Crystal; Case; Method; Remark; Result
monoclinic HfO2; C_O–Si_Hf pair, charge +3, at a 3-fold site of O, C1 symmetry, local vibrational mode: the highest of 2, mainly a stretch of O-C; r2SCAN; -; "mode kinetic energy fraction on the defect C 0.63; squared amplitude of the normalised mass-weighted eigenvector on one O atom at a distance of 1.33 Å from the defect C 0.32; mode kinetic energy fraction on the defect Si 0.02"
[Sn(NH3)(OH)(H2O)3]+ (solvent: water); roughly square pyramidal, singlet; ωB97M-V/SMD//B3LYP-D4 with no outer waters; -; "Sn IAO atomic charge 1.09 e; intrinsic atomic orbital charge on the ammonia ligand 0.24 e; IAO charge on the hydroxide ligand -0.61 e; average IAO charge per water ligand 0.09 e; charge of the most positive hydrogen atom in the intrinsic atomic orbital basis 0.425 e"
a 3-atom Ag cluster on Ru(0001); lowest flat-lying form; r2SCAN+rVV10; the program warned about an electronic state; "smallest Ag-Ag separation within the cluster 2.84 Å; shortest bond length to surface Ru 2.73 Å; cluster net charge from Bader analysis 0.03 e; m_s of the cluster (Hirshfeld, net) 0.0 μ_B; adhesion energy of the cluster to the support, without cluster relaxation energy (positive = attractive) 6.74 eV"
gaseous SiH(NMe2)3⁺; doublet, cation of: tris(dimethylamino)silane (3DMAS); ωB97X-D3(BJ); -; largest nitrogen–silicon–nitrogen bond angle 111 °
amorphous In-Ga oxide (In:Ga = 1:2); "In atom (bonded to 5 O; to 6 O without the defect; 2.43 Å from the defect) at an O vacancy (charge 0; the missing O was bonded to 2 In and 1 Ga; nearest metals Ga at 1.6 Å, In at 1.9 Å, In at 2.4 Å, Ga at 3.0 Å and Ga at 3.4 Å)"; r2SCAN; "not checked against measurements; a learned potential made the glass; with the core hole its sign may differ"; "initial-state chemical shift of the In 1s binding energy from its mean in the defect-free film 0.48 eV; In 1s binding energy shift in the initial-state approximation, relative to the same atom without the defect 0.19 eV"
Si dopant at the coincident-lattice interphase boundary between Ru(0001) and body-centred cubic Ta(110); most stable site, 1 solute atom per 0.76 nm² of interface area, commensurate at 6:5 surface cells, rotation 19.5°, ε(Ta) = 0.2% and -1.8%; r2SCAN; an idealized interface, with no sites tried inside the Ta; "d_min(Si-Ru) at the Si solute 2.48 Å; d_min(Si-Ta) at the Si solute 2.70 Å; Si solute charge from Bader analysis 0.09 e; atomic volume of the Si solute (Voronoi) 14.0 Å³"
α-quartz SiO2(0001) surface with 9.7 geminal OH groups per nm²; etch step (*O)2SiCl2 + HF(g) → (*O)SiCl2F + *OH (HF breaking the Si-O back bond), supercell cross-section 1.44 nm²; r2SCAN+rVV10; -; "energy of the highest occupied state of the initial slab, referenced to vacuum -8.15 eV; pre-reaction lowest unoccupied energy level of the slab with respect to vacuum -1.89 eV; transition-state shift in the cell's outward dipole moment, referenced to the surface before the step -0.14 e Å"
fcc Rh(111) / 6 atomic planes of Ta-terminated anti-CdI2-type Ta2N(0001) / fcc Rh(111) junction; stack listed bottom to top, 4:3:4 surface unit cells, maximum strain 0.6%, twist between close-packed rows of successive crystals 30° then 30°, leads aligned; r2SCAN + Landauer transport; "this method missed its lab check on sharp joins of pure metals; an idealized interface; it has moments that may be an artifact"; "resistance–area product (RA) 1.29 fΩ m²; mean electron reflection probability 74.1 %; conductance per area from the Landauer formula 0.5742 ×10¹⁵ S/m²"